Computed values

Within r²SCAN, ZrNbAl in Pmm2 is found to have a V/N of 18.6 Å³/atom.